{"formula": "ZrO2 in the tetragonal P42/nmc phase with 6.25% gadolinium and 6.25% niobium substitution on the cation sublattice", "case": "stress-free, Zr28Gd2Nb2O64 SQS supercell, one configuration", "xc": "HSE06 on r²SCAN+rVV10 geometries", "remark": "not checked against measurements; 4f levels left out", "theoretical band gap (counting any defect levels) [eV]": 4.85}
{"formula": "hcp Ru(0001) / TiSi(010) (FeB type) junction", "case": "bottom layer named first, 15:3 surface-cell coincidence, residual strain ≤ 1.6%, close-packed rows at 8° to those of the preceding crystal", "xc": "RPBE", "remark": "the same calculation in r2SCAN missed its lab check; an idealized interface", "work of adhesion (between the lower Ru and the upper TiSi) [J/m²]": 3.65}
{"formula": "organosilica glass (SiCOH) with Si:CH3 = 3:1 (model composition Si30C10O55H30)", "case": "reaction Si-CH3 + NH3 → Si-NH2 + CH4 of one molecule with one Si-CH3 bond, at the saddle point for cleavage of one 1.84 Å bond selected for a low-lying TS, attacked Si coordinated to 3 O and 1 C, departing C to 3 H and 1 Si at 107°, 113° and 114° relative to that bond", "xc": "r²SCAN+rVV10", "remark": "the glass is a bond-switching model", "imaginary wavenumber with the rest of the glass held still [cm-1]": 1258, "distance from the attacked Si to the leaving C [Å]": 2.29, "distance from the attacked Si to the molecule's N [Å]": 1.82, "distance from the molecule's N to the transferred H [Å]": 1.21, "distance from the leaving C to the transferred H [Å]": 1.48}
{"formula": "a-In–Ga–Zn–O with cation ratio In:Ga:Zn = 4:2:3", "case": "Zn atom (bonded to 4 O at 1.92 to 2.08 Å), defect-free, melt-quenched sample 1", "xc": "LAK on r²SCAN geometries", "remark": "such values missed their lab check; a learned potential made the glass; the sign means little, as η is near 1", "quadrupole coupling C_Q of ⁶⁷Zn [MHz]": 21.0}
{"formula": "ZnO (zinc(II) oxide)", "case": "substitutional P impurity at the O site (P_O), charge 0, spin 1/2, about C1 symmetry, nucleus: O with 4 Zn at 1.97 to 1.99 Å, 3.29 Å from the atom with the most spin", "xc": "r²SCAN on HSE06 geometries", "remark": "in a test radical the isotropic part was over 25% off the all-electron value", "isotropic ¹⁷O hyperfine coupling a [MHz]": -15.1, "axial ¹⁷O hyperfine coupling b (A∥ = a + 2b) [MHz]": -6.85}
{"formula": "lone Cu adatom on an Sb-doped Cu(111) surface (1/4 of top-layer sites substituted)", "xc": "r²SCAN+rVV10", "remark": "not checked against measurements; the added element's arrangement is assumed", "hopping diffusion barrier in the easiest direction [eV]": 0.262, "barrier for exchange with a surface atom [eV]": 0.735}
{"formula": "bare (110) face of RuAl", "case": "C atom (bonded to 3 H and C; 3.3 Å above the adsorbate-free surface's top heavy atom; one of 3 alike) of intact adsorbed Si(OEt)4, surface concentration Γ = 1.00 nm⁻²", "xc": "r²SCAN+rVV10", "remark": "at best metastable, as a reacted form is lower", "shortest bond length C-H [Å]": 1.09, "longest bond length C-H [Å]": 1.10, "bond length C-C [Å]": 1.51}
{"formula": "cubic C (carbon)", "sg": "Fd-3m", "case": "Zn at a substitutional site (Zn_C), ground-state structure at each charge state q", "xc": "r²SCAN", "isotropic principal value of the elastic dipole (positive if it expands the crystal) (charge -2, Fermi level at the valence band top) [eV]": 30.0}
{"formula": "gas-phase reaction SiH3(nBu) → SiH4 + C4H8", "case": "C4H8: 1-butene", "xc": "PBE0-D3(BJ)", "magnitude of the transition state's imaginary frequency [cm-1]": 937, "C-H distance in the transition state (breaking bond) [Å]": 1.712, "Si-C distance in the transition state (breaking bond) [Å]": 2.119, "Si-H distance in the transition state (forming bond) [Å]": 1.585}
{"formula": "amorphous Ga2O3", "case": "O atom (bonded to 3 Ga; 3.95 Å from the defect) at interstitial H (charge -1; as H on metal; nearest metals Ga at 1.5 Å, Ga at 1.9 Å, Ga at 2.9 Å, Ga at 3.2 Å and Ga at 3.3 Å)", "xc": "r²SCAN", "remark": "not checked against measurements; a learned potential made the glass; usually not the lowest form at this charge; without the cell's charged background, about 0.2 eV higher per unit of positive charge; with the core hole its sign may differ", "initial-state O 1s binding-energy shift (relative to its element's mean in the defect-free film) [eV]": -0.45, "initial-state O 1s binding-energy shift (relative to the same atom without the defect) [eV]": -0.08}
{"formula": "gaseous AlCl3(NMe3)⁻", "case": "doublet, in loosely held pieces, anion of: trichloro(trimethylamine)aluminium", "xc": "ωB97X-D3(BJ)", "zero-point energy [eV]": 3.209}
{"formula": "hexagonal wurtzite GaN(0001) slab between the Ta-terminated (111) surfaces of two TaN electrodes shorted together", "case": "8 cation layers thick, rock-salt TaN strained to match the film, single domain", "xc": "RPBE on r²SCAN+rVV10 geometries", "remark": "the same calculation in r2SCAN+rVV10 missed its lab check; an interface reacted; a band edge is near the Fermi level in r2SCAN+rVV10, so carriers may spill into the film; includes any change in the interface's bonding", "change in the electron barrier on polarization switching (pointing away from the electrode minus toward it) [eV]": 0.44}
{"formula": "displacement of 2 H2O from aqueous [Mn(H2O)6]²⁺ by C6H5O7³⁻ to form [Mn(C6H5O7)(H2O)4]⁻", "case": "ligand, in any protonation state: citrate", "xc": "PBE0-D3(BJ)/SMD//B3LYP-D4 with 12 explicit outer waters", "remark": "the same calculation in ωB97M-V/SMD missed its lab check; the method's mean absolute error on like measurements is 2.2 log units", "log10 of the binding constant at 25 °C": 10.5}
{"formula": "vacant O site in low-density amorphous InGaZnO4 (mass density 5.53 g/cm³)", "case": "168-atom model no. 3, EF = E_CBM, chemical potential from ½O2", "xc": "HSE06 (relaxed in HSE06)", "remark": "a learned potential made the glass; not checked against measurements; corrected for the glass's own relaxation", "lowest formation energy plus long-range migration barrier (charge +2) [eV]": 3.80}
{"formula": "a-In–Ga–Zn–O with cation ratio In:Ga:Zn = 1:3:2", "case": "O atom (bonded to 2 In and 1 Ga; 3.93 Å from the defect) at an O vacancy holding one H (charge -1; as H on metal; the missing O was bonded to 1 In and 2 Ga; nearest metals Ga at 1.5 Å, Ga at 1.7 Å, In at 2.7 Å, Zn at 3.1 Å and In at 3.5 Å)", "xc": "LAK on r²SCAN geometries", "remark": "such values missed their lab check; a learned potential made the glass; metals trap two of the electrons, and in HSE06 such forms are almost never as stable as charge +1", "quadrupole coupling C_Q of ¹⁷O [MHz]": 5.17}
{"formula": "GaAs (gallium(III) arsenide)", "case": "V_Ga-mediated Zr_Ga diffusion, path: the lowest for long-range travel, charge -2", "xc": "GGA-PBEsol", "remark": "a rival form or path lies close; the same calculation in r2SCAN missed its lab check", "lowest principal value of the saddle's elastic dipole less the ground state's orientation average (positive if it expands the crystal) [eV]": -0.7, "middle principal value of the saddle's elastic dipole less the ground state's orientation average (positive if it expands the crystal) [eV]": 3.3, "highest principal value of the saddle's elastic dipole less the ground state's orientation average (positive if it expands the crystal) [eV]": 7.6}